First-principles data

Mo(110), with half a layer of O in threefold hollows (2×1), Al atom (bonded to 3 Cl, and to O of the surface) of intact adsorbed AlCl3, coverage 0.89 per nm² by r²SCAN+rVV10 (remark: at best metastable, as a reacted form is lower) → distance from Al to its nearest bonded Cl neighbour 2.07 Å, longest Al-Cl bond distance 2.20 Å, r(Al_ads–O_surf) 1.78 Å, vertical offset Δz from the highest non-H atom of the pre-adsorption surface 1.7 Å
Co(CH$_2$CHCH$_2$)(CO)* → Co(CH$_2$CHCH$_2$)* + CO* on Co(0001) by r²SCAN+rVV10//rev-vdW-DF2 (remark: this method puts whole depositions too far uphill) → surface reaction energy ΔE, each adsorbate in its own cell 0.24 eV
interstitial H in a stack of amorphous Al$_2$O$_3$ between W(110) electrodes with 6.2 more O per nm², distance 8.6 Å to the electrode's outermost atomic plane, interface 1, in the a-Al$_2$O$_3$ layer, 8.8×10¹³ cm⁻² by HSE06 (remark: one site in one model; a lone defect's would differ; only one void was searched; not checked against measurements) → formation energy at the metal gate Fermi level, chemical potential from H$_2$ molecules -0.63 eV
H-covered Si(001)-2×1, strained by −1.5% in its plane, neutral C atom on Si's site, 2.29 nm² cell by ωB97M-V//r²SCAN+rVV10 (remark: r2SCAN+rVV10 missed its lab check) → segregation energy from layer 9 to layer 6, negative if favorable -0.04 eV
beta-gallium oxide (C2/m, #12), point defect Cu$_\text{Ga}$, on Ga bonded to 6 O at 2.00 Å on average, magnetization 3 μB per cell at charge +1 and 2 μB per cell at charge 0 by HISS + one-dimensional multiphonon theory with HSE06 coupling (remark: the host also self-traps holes; near or past the s-wave limit, so it only shows fast capture; such values missed their lab check badly, and real capture can be far faster) → hole trapping cross-section at 300 K, direct multiphonon mechanism, trap charge 0 before capture 1.1e-14 cm²
GaN (wurtzite), Be content 12.5% and Ti content 12.5% of cation sites, zero external stress, random alloy modelled by one Ga$_{36}$Be$_6$Ti$_6$N$_{48}$ SQS, no domain walls by r²SCAN+rVV10 → clamped-ion piezoelectric constant e33 -0.94 C/m2, e33 − e33^(0), with e33^(0) the clamped-ion term 1.99 C/m2, clamped-ion elastic modulus C33 444 GPa
the reaction TiF4* → TiF3* + F* on Al-terminated Al3Ti(110) by rev-vdW-DF2 (remark: this method puts whole depositions too far uphill) → surface reaction energy ΔE, each adsorbate in its own cell 0.85 eV
gas-phase reaction In(NHtBu)3 → In(NH2)(NHtBu)2 + Me2C=CH2 by CCSD(T)//PBE0-D3(BJ) (remark: not checked against measurements) → enthalpy of activation at 298 K (one step) 262.6 kJ/mol
clean (100) surface of TiN, surface Ti atom (bonded to H and 5 N; 0.1 Å above the adsorbate-free surface's top heavy atom) beside adsorbed atomic H, adsorption density 0.86 nm⁻² by r²SCAN+rVV10 → bonded Ti–H distance 1.76 Å, distance from Ti to its nearest bonded N neighbour 2.13 Å, longest Ti-N bond distance 2.22 Å
IGZO (InGaZnO$_4$) (P2/m, #10), (O$_\text{i}$ + W$_\text{In}$) complex, Ga and Zn arranged in rows, defect of C1 symmetry in the +3 charge state by RPBE at r²SCAN's lattice (remark: further local modes may be missing) → O–O bond length at the defect 1.438 Å
Si solute atom at the [001] symmetric tilt Σ5 (210) grain boundary in face-centred cubic Ir, 1 solute atom per 0.83 nm² by r2SCAN (remark: this method missed its lab check) → solute segregation energy to the lowest-energy site from a substitutional site in bulk Ir (negative if bound) -1.28 eV
reaction Ni(CO)3* → Ni(CO)2* + CO* on Al/Ni-terminated NiAl(110) precovered with 5.3 Al(CH3) per nm², supercell area of 0.94 nm² by r²SCAN+rVV10//rev-vdW-DF2 (remark: this method puts whole depositions too far uphill) → surface reaction energy ΔE, each adsorbate in its own cell -0.75 eV
amorphous 4:1:1 indium-gallium-zinc oxide, O atom (bonded to 3 In and 1 Ga at 2.05 to 2.29 Å), defect-free, melt-quenched sample 1 by LAK on r²SCAN geometries (remark: such values missed their lab check; a learned potential made the glass) → ¹⁷O NMR quadrupolar coupling parameter C_Q -1.67 MHz
dissociative electron attachment to gas-phase SnO producing Sn⁻ and O by PBE0-D3(BJ)//ωB97X-D3(BJ) (remark: not checked against measurements) → thermochemical onset at 0 K 3.89 eV
AlN(0001), with NH2 on three in four of the top Al atoms and NH3 on the rest, reaction Mo(C6H6)2 → Mo(C6H6)* + C6H6, 1.00 nm² cell by rev-vdW-DF2//r²SCAN+rVV10 (remark: not checked against measurements; a structure isn't fully relaxed; the polar slab has an unscreened field) → energy of the separated products relative to the separated reactants 0.94 eV
decomposition SiF$_4$* → SiF$_3$* + F* over Ni-terminated δ-Ni$_2$Si(100), indexed with b < a < c by harmonic transition-state theory on optB88-vdW//rev-vdW-DF2 (remark: the same calculation in rev-vdW-DF2 missed its lab check on barriers) → lg(k$_{fwd}$/s⁻¹) at 200 °C 2.2, lg(k$_{fwd}$/s⁻¹) at 300 °C 3.9, lg(k$_{fwd}$/s⁻¹) at 400 °C 5.1, log10 of the reverse rate coefficient in s⁻¹ per surface site at 300 °C, for unit coverages of the reacting species 2.9, base-10 logarithm of the reactive sticking coefficient at 300 °C -8.3